First-principles data

## amorphous oxide of In and Ga in the atomic ratio 1:5, Ga atom (bonded to 4 O; 3.38 Å from the defect) at an O vacancy holding one H (charge -1; as H on metal; the missing O was bonded to 1 In and 2 Ga; nearest metals Ga at 1.4 Å, Ga at 1.6 Å, In at 2.4 Å, Ga at 2.9 Å and Ga at 3.4 Å)
r2SCAN results
remark: not checked against measurements; a learned potential made the glass; metals trap two of the electrons, and in HSE06 such forms are almost never as stable as charge +1; without the cell's charged background, about 0.2 eV higher per unit of positive charge; with the core hole its sign may differ
initial-state chemical shift of the Ga 1s binding energy from its mean in the defect-free film: 0.11 eV
initial-state ΔBE(Ga 1s) vs. the same atom without the defect: -0.03 eV

## non-crystalline Ga2O3, Ga atom (bonded to 4 O; 3.69 Å from the defect) at interstitial H (charge +1; as a hydroxyl; nearest metals Ga at 2.5 Å, Ga at 2.5 Å, Ga at 2.8 Å, Ga at 2.9 Å and Ga at 3.2 Å)
r2SCAN results
remark: not checked against measurements; a learned potential made the glass; includes a lasting rearrangement of the glass; without the cell's charged background, about 0.2 eV higher per unit of positive charge; with the core hole its sign may differ
initial-state chemical shift of the Ga 1s binding energy from its mean in the defect-free film: 0.27 eV
initial-state ΔBE(Ga 1s) vs. the same atom without the defect: 0.02 eV